Calculated properties

Task: estimate the DD-r2SCAN result for a Ge dopant on a Ga site neighboring a N dopant on an O site (Ge_Ga–N_O) in β-gallia (ground-state structure at each charge state q) (remark: not checked against measurements).
Answer: lowest principal value of the elastic dipole (positive if it expands the crystal) (charge 0) -0.2 eV, middle principal value of the elastic dipole (positive if it expands the crystal) (charge 0) 0.3 eV and highest principal value of the elastic dipole (positive if it expands the crystal) (charge 0) 2.7 eV

Q: What does HISS give for C on O's site in monoclinic ZrO2 in P21/c (on the O site with 3 Zr neighbours at a mean 2.09 Å, net spin 2 μB at charge +2 and 1 μB at charge +1, in a metastable form at charge +1) (remark: one charge is never the lowest (negative U); the spin is unsure; the host also self-traps holes; such barriers missed their lab check, and real ones can be far lower)?
A: The classical capture barrier from the configuration-coordinate curves (hole capture at charge +1) is 1.38 eV and the Marcus capture barrier (hole capture at charge +1) is 1.39 eV.

Q: What does harmonic transition-state theory on r2SCAN+rVV10//rev-vdW-DF2 give for the reaction MoH2Cp2* → MoHCp2* + H* on Mo(321) precovered with 10.8 H per nm² (slab cell with a surface area of 1.67 nm²) (remark: the same calculation in rev-vdW-DF2 missed its lab check on clean surfaces' barriers; may be too fast, as any rise to the separated fragments isn't counted)?
A: The log10 of the reaction probability per collision from the gas (300 °C, if the layer doesn't block it) is 0.0.

Task: estimate the r²SCAN result for an O atom (neighbours Ga at 1.90 Å (which has 5 O), Zn at 1.93 Å (4 O), Zn at 1.97 Å (5 O), In at 2.64 Å (5 O); 2.66 Å from the defect) at an O vacancy (charge +2; the missing O was bonded to 2 In, 1 Ga and 1 Zn; nearest metals In at 2.4 Å, In at 2.5 Å, Ga at 2.6 Å, Zn at 2.9 Å and Zn at 3.0 Å) in amorphous In-Ga-Zn-O (In:Ga:Zn = 3:2:1) (remark: such values missed their lab check; a learned potential made the glass).
Answer: quadrupole coupling C_Q of ¹⁷O -2.84 MHz and field-gradient asymmetry η 0.46

Task: estimate the HSE result for interstitial H in amorphous In-Si oxide (In:Si = 14:1) (mean over 4 sites with 2 In around the site) (remark: a learned potential made the glass; not checked against measurements; in r2SCAN it would probably ionise first at some sites).
Answer: lowest single-hop barrier (charge -1, H moves among the metals) 0.87 eV

Task: estimate the GGA-PBEsol result for the Si vacancy on the Si termination of C49-phase TiSi₂(021) (surface atoms displaced to the lowest-energy structure found in the as-cut cell) (remark: not checked against measurements; its lowest form is 2 × Si vacancy plus Si adatom; may depend on the cell's size; uses lower magnetic states in which it wasn't relaxed).
Answer: effective formation energy (against the bulk, stoichiometric crystal at 300 °C) 0.18 eV

Task: estimate the RPBE on r2SCAN geometries result for vacancy-mediated migration of Ga in Mo₃Si (trimolybdenum silicide) in Pm3̄n (Mo-site species + V_Mo pair, chemical-potential range cut off by elemental precipitation or spontaneous vacancies, stability against other compounds not imposed) (remark: the same calculation in r2SCAN missed its lab check; an upper bound; diffusion in real samples may be far faster).
Answer: activation energy of diffusion with equilibrium vacancies (Mo-rich) 3.64 eV and activation energy of diffusion with equilibrium vacancies (Si-rich) 3.24 eV

Task: estimate the ωB97M-V/SMD//B3LYP-D4 result for the second intermediate species formed as H₃PO₄ splits the tin–oxygen bond of Sn(OH)₃-OSn(OH)₃ (a cluster mimicking SnO₂) in aqueous solution (1 further explicit water, etchant at 1 mol/L, a path on which the metal first binds the new group; at this point: with the bond whole and a new group other than water on the metal).
Answer: Sn-O Wiberg bond order (bond to the leaving group) 0.36, intrinsic atomic orbital charge on the central Sn 2.02 e and intrinsic atomic orbital charge on the leaving O -0.84 e